Computed values

Formula & Symmetry & System & Functional & Remark & Result \\
\hline
orthorhombic Al$_3$N$_2$As & Cmc2$_1$, No. 36 & +2.25% biaxial strain in (001), no Poisson relaxation & r²SCAN & - & mean electron effective mass 0.34 m_e \\
NpNi2Ge2 & P4/mmm & - & HSE12 & - & calculated band gap 0.00 eV \\
LiSeAsS & Cm & - & PBEsol+D3(BJ) & doubtful & hole mass (harmonic mean over directions) 0.097 m_e \\
tetragonal InAgIrMg & P4$_2$/mmc, No. 131 & - & r²SCAN & - & density of states within about 0.4 eV of the Fermi level 0.362 states/eV per atom \\
orthorhombic zirconium monosilicide & Cmmm, No. 65 & - & r2SCAN+rVV10 & - & density of states within about 0.2 eV of the Fermi level 0.406 states/eV per atom; mean Fermi velocity 4.787 10⁵ m/s \\
tetragonal InNiZrLi & P4/nmm, No. 129 & - & PBEsol & without LO-TO splitting & highest zone-center phonon frequency 398 cm-1 \\
rhombohedral Sn$_3$In$_2$Pd$_3$ & R$\bar{3}$m, No. 166 & - & HSE06 & without LO-TO splitting & highest zone-center phonon frequency 235 cm-1 \\
monoclinic Pb$_2$S$_3$ & P2$_1$/c, No. 14 & - & HSE06 & - & calculated smallest direct gap 0.664 eV \\